Simulation summary

Q: What does PBEsol give for GaGd3O [Pm-3m] (remark: not the ground state; without LO-TO splitting)?
A: The highest-frequency Γ mode without LO–TO splitting is 421 1/cm.

Q: What does PBEsol give for ZnPbF6 [R-3] (+3% uniaxial strain along [1-100])?
A: The lowest optical phonon frequency at Γ (imaginary shown as negative) is 98.02 1/cm.

Q: What does HSE06 give for Al2In3P3Sb2 [R3m]?
A: The calculated band gap is 0.19 eV.

Task: estimate the LDA result for AlGa2NP2 [Imm2].
Answer: ΔHf -0.52 eV/atom

Task: estimate the LDA (VWN) result for ZnZr3 [I4/mmm].
Answer: average DOS within approximately ±0.2 eV of the Fermi level 0.743 states/eV per atom and average electron speed at the Fermi level 3.145 10⁵ m/s

Task: estimate the PBEsol result for Ta2W2Ru [C2/m].
Answer: average volume per atom 15.9 Å³/atom

Q: What does r2SCAN give for In3GaP3As [Cm] (+2.4% biaxial strain in the (001) plane) (remark: without LO-TO splitting)?
A: The highest-frequency Γ mode without LO–TO splitting is 332 1/cm.

Q: What does r2SCAN give for Y3AuAl3Si2 [P-62m]?
A: The ρ is 5.611 g cm⁻³, the average nearest-neighbour interatomic distance is 2.766 Å, the unit-cell parameter a is 6.950 Å, the unit cell dimension c is 4.250 Å and the mean distance d_avg of the 9 nearest atoms from the Au site is 2.772 Å.